With DFT-r2SCAN, we obtain for Li in an interstitial position in Ti₂N (dititanium nitride) [P4₂/mnm] a μ(Li) of 0.0 μB, a relaxation volume ΔV_rel of 6.9 Å³, a shortest lithium-titanium distance of 2.13 Å and a shortest lithium-nitrogen distance of 2.13 Å.